| crystal | system | method | remark | result |
|---|---|---|---|---|
| ceria (cerium(IV) oxide) | W_i | r²SCAN with HSE06 band edges | a lower state may be missing; an unsure finite-size correction; a charge may not be stable | ZPL for capture of a valence-band hole (initial charge state +3) 1.90 eV; d_FC (hole capture, initial charge state +3) 0.45 eV; avg. phonon energy (h⁺ capture at q = +3) 52 meV; lower limit of the Huang-Rhys parameter for hole capture at q = +3 8.6; crossing-point barrier for nonradiative multiphonon hole capture by the center in charge state +3 1.16 eV; emission linewidth at 300 K for hole capture by the +3 charge state 0.41 eV |
| F⁻ + MoF(NH2)⁺ ion-pair channel of gas-phase MoF2(NH2) under electron impact | - | r²SCAN-D4//ωB97X-D3(BJ) | not checked against measurements | thermochemical threshold at 0 K 9.88 eV |